Calculated properties

r²SCAN+rVV10 on rescaled r²SCAN geometries predicts that interstitial carbon diffusion in Ru (P6$_{3}$/mmc, hexagonal) (remark: the same calculation in r2SCAN missed its lab check on diffusivities) has a migration energy E$_{m}$ along [001] excluding zero-point energy of 1.48 eV and an activation energy for migration parallel to [001] including r2SCAN zero-point energy of 1.47 eV.